Within HSE06@PBE, MoWSeTe3 (Pmm2) (remark: doubtful: the step to a band edge, which was taken from another method's bands, may not hold here) is found to have a computed band gap E_g of 1.12 eV.

A sheet of ordered InSe0.5S0.5 (P-3m1) (1L) was studied in SevenNet-0+D3(BJ) (machine-learned potential), where its cleavage energy E_cl equals 0.30 J m-2.

An indium dopant on a strontium site (In(Sr)) in Sr2NCl (strontium nitride chloride) (R-3m) (1 of 14 replaced) was studied in r2SCAN+rVV10 (remark: doubtful: it includes the strain energy of another functional's geometry), where its substitution energy equals 2.09 eV.

the CoAgAl2 (110) surface (P4/mmm) (8.0 Å thick layer) was studied in DFT (LDA), where its workfunction equals 4.95 eV.

Within BLYP+D3(BJ), a bismuth dopant on a selenium site (Bi(Se)) in K2Se (dipotassium selenide) (I4/mmm) (doped at 1 in 8, biaxially strained by +1.5% in the (001) plane) (remark: doubtful: it includes the strain energy of another functional's geometry) is found to have a substitution energy of 3.60 eV.

A sheet of ZrSn3S8 (P2/m) (2 layers thick) was studied in r2SCAN+rVV10, where its electron affinity χ equals 5.89 eV.

Within DFT-PBEsol, the (10-10) surface of FePd (iron palladium) (P6_3/mmc) (9.2 Å thick layer) is found to have a workfunction of 4.90 eV.

Within DFT-PBEsol, a sheet of ZrTiSe4 is found to have a length of lattice vector a of 3.609 Å, an average nearest-neighbor distance of 2.574 Å, an out-of-plane distance between the outermost atoms of 3.184 Å, a mean Ti–neighbor distance (6 nearest neighbors) of 2.558 Å and a mean Zr–neighbor distance (6 nearest neighbors) of 2.654 Å.

A neutral V vacancy in MoVS2Se2 (P-6m2) (24-atom cell, from the pure elements) was studied in PBE+D3(BJ), where its defect formation enthalpy ΔH_f equals 5.43 eV.

A neutral vacancy on the selenium sublattice (V(Se)) (site 2 of 4) in TaMoSe4 (Cm) (36-atom simulation cell) was studied in DFT (LDA), where its N(E) within ~0.4 eV of E_F equals 0.452 states/eV per atom.

Within DFT (LDA), the (11-20) surface of TaNbN2 (P-6m2) (7.4 Å film) is found to have a N(E) within ~0.2 eV of E_F of 0.549 states/eV per atom.

Within DFT-r2SCAN, a phosphorus dopant on a sulfur site (P(S)) in SnS2 (stannic sulfide) (I4_1/amd) (1 of 16 replaced) is found to have a length of lattice vector a of 7.407 Å, a lattice constant c of 10.48 Å, an average bond length at the dopant site (3 nearest neighbors) of 2.584 Å and a change in cell volume per atom of 1.328 %.

Li3Bi (trilithium bismuthide) (P6_3/mmc) was studied in DFT-HSE06, where its computed band gap E_g equals 0.87 eV. When Li3Bi (Fm-3m) is measured, the band gap is 0.7 eV (thermal gap).

A boron dopant on a tin site (B(Sn)) in zinc-blende tin monocarbide (F-43m) (12.5% B-doped) was studied in AM05, where its computed widest band gap in the vicinity of the Fermi level equals 0.754 eV and its computed energy separation between the highest filled and lowest empty states equals 0.000 eV.

the 3C-carborundum (110) surface (H-passivated thin film, t = 9.3 Å) was studied in DFT (LDA), where its E_vac − E_VBM equals 5.24 eV.

Within DFT-PBE, ordered In0.75Ga0.25P (P-43m) is found to have a G_VRH of 34.84 GPa, a VRH Young's modulus of 88.27 GPa, a mixing energy relative to InP and GaP in the F-43m structure of 16.68 meV/atom, a ν_H of 0.267, a Vickers hardness (empirical model) of 5.262 GPa and a longitudinal wave velocity of the polycrystalline aggregate of 4.946 km/s.

Within MACE-MPA-0+D3(BJ) (machine-learned potential), Sr3ZrTi2O9 (P-3m1) is found to have an average volume per atom of 12.8 Å³/atom.

Within MS2, rutile iridium(IV) oxide is found to have a N(E) within ~0.4 eV of E_F of 0.464 states/eV per atom.

the ordered PbS0.2Se0.8 (110) surface (I4/mmm) (12.1 Å thick layer) was studied in RPBE, where its electron affinity χ equals 3.25 eV.

A neutral vacancy on the yttrium sublattice (V(Y)) (site 2 of 2) in ordered YTa0.5Nb0.5O4 (C2) (24-atom supercell, referenced to the pure elements) was studied in MACE-MPA-0+D3(BJ) (machine-learned potential), where its defect formation enthalpy ΔH_f equals 13.33 eV.

The (010) surface of Nb2O5 (niobia) (Pmmn) (19.3 Å thick layer) was studied in DFT-PBE (remark: doubtful: it includes the strain energy of another functional's geometry), where its surface energy γ equals 0.51 J m-2.

Within HSEsol, the InGaAlAs3 (11-20) surface (P3m1) (4.1 Å thick layer) is found to have a computed direct band gap of 2.499 eV.

ScAlO3 (scandium orthoaluminate) (R32) was studied in DFT-PBEsol, where its G_VRH equals 105.6 GPa, its VRH Young's modulus equals 271.6 GPa, its single-crystal elastic constant C11 equals 377.2 GPa and its single-crystal elastic constant C12 equals 162.2 GPa. As measured, ScAlO3 (perovskite, Pnma) has a shear modulus of 140 GPa (isotropic aggregate).

the InPbTe2 (110) surface (P4/mmm) (12.6 Å thick layer) was studied in DFT-PBEsol, where its average nearest-neighbor distance equals 3.053 Å, its film thickness t from the outermost nuclear positions equals 9.838 Å and its minimum interatomic distance equals 2.975 Å.